First-principles data

When KZr₂N₃ (P-3m1) (temperature: 300, doping: 20) is calculated with r2SCAN with spin-orbit coupling, the n-type conductivity mass at 300 K and a doping level of 10²⁰ cm⁻³ is 0.64 m_0, the power factor S²σ at optimal electron doping at 300 K for a relaxation time of 10 fs is 16.2 μW/(cm K²), the (S²σ)_max for electron doping along the highest-PF axis (CRTA, τ = 10 fs, T = 300 K) is 18.1 μW/(cm K²), the hole conductivity effective mass m*c (p = 10²⁰ cm⁻³, T = 300 K) is 0.81 m_0, the power factor S²σ at optimal hole doping at 300 K for a relaxation time of 10 fs is 35.8 μW/(cm K²) and the doping-optimized p-type power factor along the most favorable axis at 300 K for a 10 fs scattering time is 51.8 μW/(cm K²).

When ThTe₄ (P4/nbm) (temperature: 300, doping: 20) is calculated with r2SCAN with spin-orbit coupling, the n-type conductivity mass at 300 K and a doping level of 10²⁰ cm⁻³ is 0.66 m_0, the power factor S²σ at optimal electron doping at 300 K for a relaxation time of 10 fs is 51.0 μW/(cm K²), the (S²σ)_max for electron doping along the highest-PF axis (CRTA, τ = 10 fs, T = 300 K) is 75.0 μW/(cm K²), the hole conductivity effective mass m*c (p = 10²⁰ cm⁻³, T = 300 K) is 0.94 m_0, the power factor S²σ at optimal hole doping at 300 K for a relaxation time of 10 fs is 4.3 μW/(cm K²) and the doping-optimized p-type power factor along the most favorable axis at 300 K for a 10 fs scattering time is 5.6 μW/(cm K²).

When Hf₅Ir₂Cu₃AlSn₄ (P1) (temperature: 300, doping: 20) is calculated with r2SCAN with spin-orbit coupling, the n-type conductivity mass at 300 K and a doping level of 10²⁰ cm⁻³ is 0.60 m_0, the power factor S²σ at optimal electron doping at 300 K for a relaxation time of 10 fs is 9.1 μW/(cm K²), the (S²σ)_max for electron doping along the highest-PF axis (CRTA, τ = 10 fs, T = 300 K) is 17.0 μW/(cm K²), the hole conductivity effective mass m*c (p = 10²⁰ cm⁻³, T = 300 K) is 1.24 m_0, the power factor S²σ at optimal hole doping at 300 K for a relaxation time of 10 fs is 12.5 μW/(cm K²) and the doping-optimized p-type power factor along the most favorable axis at 300 K for a 10 fs scattering time is 13.3 μW/(cm K²).